{"compound": "0.5 ML O(3-fold hollow)/Mo(110)-(2×1)", "system": "surface Mo atom (bonded to 10 Mo, and to O of the adsorbate; 1.2 Å below the adsorbate-free surface's top heavy atom) beside reacted Si(OEt)4 (split into C6H15O3Si (on Mo and O) and C2H5O (on Mo)), coverage = 0.89/nm2", "method": "PBEsol ΔSCF on r2SCAN+rVV10 geometries", "remark": "its lab check passed, but had no case like this; other products may be lower", "core-level Mo 3d5/2 binding energy (from the Fermi level, calibrated to one measured line) [eV]": 227.81, "core-level Mo 3d5/2 binding-energy shift (relative to the substrate's own line) [eV]": -0.09}